Calculated properties

Q: What does GGA-PBEsol give for Ti5Mo (Amm2)?
A: The DOS near EF (about ±0.2 eV) is 1.528 states/eV per atom.

Task: estimate the r²SCAN result for LaRh2O6 (P-31m) (biaxially strained by +2.4% in the (10-10) plane).
Answer: DOS near EF (about ±0.2 eV) 0.281 states/eV per atom, spin polarisation near the Fermi level -86.08 %, maximum local spin moment 0.815 μ_B, E(ε) − E(0) 7.954 meV atom⁻¹ and average in-plane normal stress (+ tensile, − compressive) 4.212 GPa

Q: What does mBEEF give for ScPt2Sn (Cmcm) (on the lattice of ScPt2Ge)?
A: The DOS near EF (about ±0.2 eV) is 0.240 states/eV per atom.

Q: What does WC give for BaPdCuGa (R3m)?
A: The DOS near EF (about ±0.2 eV) is 0.642 states/eV per atom.

Q: What does GGA-PBEsol give for CoPd2PtTe6 (R-3)?
A: The DOS near EF (about ±0.2 eV) is 0.480 states/eV per atom.

Task: estimate the GGA-PBEsol result for NbCo2Cu (I4/mmm).
Answer: DOS near EF (about ±0.2 eV) 0.799 states/eV per atom, average Fermi velocity 3.038 10⁵ m/s, Hill shear modulus 76.66 GPa, Hill-averaged Young's modulus 207.2 GPa, elastic constant C11 315.1 GPa and elastic constant C12 157.8 GPa

Task: estimate the vdW-DF-C09 result for TaFeIrNi (Pmmm).
Answer: DOS near EF (about ±0.2 eV) 0.591 states/eV per atom, average Fermi velocity 3.416 10⁵ m/s, spin polarisation near the Fermi level -47.95 % and maximum local spin moment 1.693 μ_B

Task: estimate the GGA-PBEsol result for LaPtAuIn2 (P4/nmm).
Answer: DOS near EF (about ±0.2 eV) 0.637 states/eV per atom

Task: estimate the HSE result for Ba2Zn2As2O (I4/mmm).
Answer: DOS near EF (about ±0.2 eV) 0.134 states/eV per atom

Q: What does LDA give for V4RhPt (F-43m) (biaxially strained by +3.6% in the (001) plane)?
A: The DOS near EF (about ±0.2 eV) is 0.964 states/eV per atom.

Task: estimate the r²SCAN result for TiNb6In (Amm2).
Answer: DOS near EF (about ±0.2 eV) 0.903 states/eV per atom

Task: estimate the r²SCAN result for CoIrGe2 (P21) (+1.6% uniaxial strain along [001], other dimensions held).
Answer: DOS near EF (about ±0.2 eV) 0.344 states/eV per atom, E(ε) − E(0) 1.688 meV atom⁻¹ and tension-positive uniaxial stress 2.630 GPa

Q: What does HSE give for In4NAs2Sb (R3m)?
A: The DOS near EF (about ±0.2 eV) is 0.089 states/eV per atom.

Q: What does r²SCAN give for Y2CoIr2Pd (C2/m) (remark: not the ground state)?
A: The DOS near EF (about ±0.2 eV) is 0.589 states/eV per atom, the spin polarisation near the Fermi level is -4.01 % and the maximum local spin moment is 1.873 μ_B.

Task: estimate the r²SCAN result for Ag3Ru4 (R-3m).
Answer: DOS near EF (about ±0.2 eV) 0.950 states/eV per atom

Q: What does r²SCAN give for Mg4Pd3In (P4/mmm) (+2.4% strain along [001], no Poisson relaxation)?
A: The DOS near EF (about ±0.2 eV) is 0.316 states/eV per atom.

Q: What does SCAN+rVV10 give for ScPTe (P4/nmm) (on the lattice of ScAsTe)?
A: The DOS near EF (about ±0.2 eV) is 0.375 states/eV per atom.

Task: estimate the HSE result for SrIr2P2 (I4/mmm) (-1.5% [110] uniaxial strain).
Answer: DOS near EF (about ±0.2 eV) 0.329 states/eV per atom, E(ε) − E(0) 4.324 meV atom⁻¹ and tension-positive uniaxial stress -5.079 GPa

Q: What does r²SCAN give for Au2CuIn4 (R-3m)?
A: The DOS near EF (about ±0.2 eV) is 0.371 states/eV per atom.

Q: What does GGA-PBEsol give for Co2SiGe (Cm)?
A: The DOS near EF (about ±0.2 eV) is 0.543 states/eV per atom.

Task: estimate the r2SCAN+D3(BJ)-ATM+SOC result for scandium monoantimonide (ScSb) (P63/mmc) (initial structure: NiAs type).
Answer: DOS near EF (about ±0.2 eV) 0.192 states/eV per atom, average Fermi velocity 4.819 10⁵ m/s and ΔE relative to the B1 phase 7.03 meV atom⁻¹

Q: What does GGA-PBEsol give for TiMoPtSi3 (Amm2) (+2.4% uniaxial strain along [001])?
A: The DOS near EF (about ±0.2 eV) is 0.594 states/eV per atom, the E(ε) − E(0) is 2.049 meV atom⁻¹ and the tension-positive uniaxial stress is 1.773 GPa.

Task: estimate the LDA result for TiNi2Al (Fm-3m) ((001)-plane biaxial strain: +1.6%, cell clamped out of plane).
Answer: DOS near EF (about ±0.2 eV) 0.863 states/eV per atom, average Fermi velocity 2.959 10⁵ m/s, E(ε) − E(0) 7.450 meV atom⁻¹ and average in-plane normal stress (+ tensile, − compressive) 6.173 GPa

Q: What does OFR2 give for CePtSi (I41md)?
A: The DOS near EF (about ±0.2 eV) is 1.660 states/eV per atom.